Q: What does PBE0-D3(BJ)//ωB97X-D3(BJ) give for gaseous Cr(C6H6)(CO)2 (name: (benzene)dicarbonylchromium) (remark: not checked against measurements)?
A: The anion vertical detachment energy is 1.26 eV.

Q: What does binary-encounter-Bethe (BEB) theory on G0W0 levels//ωB97X-D3(BJ) give for gaseous Bi(vinyl)2 (name: divinylbismuth) (remark: not checked against measurements)?
A: The total electron-impact ionization cross section at 50 eV is 15.8 Å², the total electron-impact ionization cross section at 70 eV is 16.0 Å², the total electron-impact ionization cross section at 100 eV is 15.0 Å², the total electron-impact ionization cross section at 200 eV is 11.3 Å², the total electron-impact ionization cross section at 500 eV is 6.41 Å² and the total electron-impact ionization cross section at 1000 eV is 3.83 Å².

Q: What does r2SCAN+rVV10 give for the reaction O-H* + Zr(NMe2)4 → O-Zr(NMe2)3* + HNMe2 (first ligand exchange) on monoclinic ZrO2(-111) with a hydroxylated surface: terminal OH 2.3 nm⁻², bridging OH 2.3 nm⁻², H2O 2.3 nm⁻² (A = 1.33 nm² per surface cell) (remark: this method missed its lab check on barriers; a barrierless path may exist; a lower path may exist; includes a rearrangement after desorption; other bonds change too)?
A: The E_a,overall incl. desorption (largest energy increase from any state to a later one) is 0.01 eV.

Q: What does PBEsol on rescaled r2SCAN geometries give for an extra F atom in amorphous Mo2C (mean over cells, most stable site half filled in equilibrium with ideal F2 gas) (remark: not checked against measurements; a site's energy may be too low, if the glass itself settled; a most stable site has a host atom moved to another place, and a lower one may have been missed; a learned potential made the glass)?
A: The decadic logarithm of the 25 °C gas pressure in bars is -46.7, the decadic logarithm of the 100 °C gas pressure in bars is -35.5 and the decadic logarithm of the 400 °C gas pressure in bars is -15.9.